* GaPTeSe3 (space group P1): r2SCAN+rVV10 and r2SCAN (remark: signs depend on the cell's orientation) piezoelectric strain tensor component d31 -1.1 pC/N, piezoelectric strain tensor component d32 -0.2 pC/N, piezoelectric strain tensor component d33 1.7 pC/N, piezoelectric strain tensor component d34 3.4 pC/N, piezoelectric strain tensor component d35 2.2 pC/N, piezoelectric strain tensor component d36 -5.5 pC/N
* γ-Zn3(PO4)2 (space group P21/c), at 300 K: r²SCAN 50% quantile of the κL-weighted phonon frequency distribution for a 100 nm grain size 61 1/cm, 90% quantile of the κL-weighted phonon frequency distribution for a 100 nm grain size 226 1/cm
* BaAgB9O15 (space group R3c): r²SCAN mean on-site interatomic force constant (IFC) for Ag 56 N/m, mean on-site interatomic force constant (IFC) for Ba 70 N/m, mean on-site interatomic force constant (IFC) for B 633 N/m, mean on-site interatomic force constant (IFC) for O 451 N/m
* AgAuP3 (space group C2/m): r²SCAN convex hull distance ΔE_hull 7 meV atom⁻¹, cohesive energy (E_coh) 3.40 eV atom⁻¹, D_calc 6.76 g cm⁻³, DFT+SOC formation energy -0.103 eV atom⁻¹
* CuAsTe3 (space group Cmc21): r2SCAN+rVV10 (remark: without LO-TO splitting) highest phonon wavenumber at q = 0 (without LO–TO splitting) 190 1/cm
* AsP2O7 (space group P1): r²SCAN highest LO frequency of the IR-active modes 1330 1/cm
* BaNbSbO6 (space group P-31c): r²SCAN mean on-site interatomic force constant (IFC) for Ba 76 N/m, mean on-site interatomic force constant (IFC) for Nb 469 N/m, mean on-site interatomic force constant (IFC) for Sb 585 N/m, mean on-site interatomic force constant (IFC) for O 214 N/m
* Ba2HfF8 (space group Cm): r²SCAN spontaneous polarization Ps 17.1 μC/cm², upper bound on the polarization switching barrier 29.4 meV atom⁻¹, upper bound on the polar well depth 29.4 meV atom⁻¹, ideal polarisation reversal field (upper limit) 37.3 MV/cm, total-energy difference E(nonpolar reference) − E(polar) 29.4 meV atom⁻¹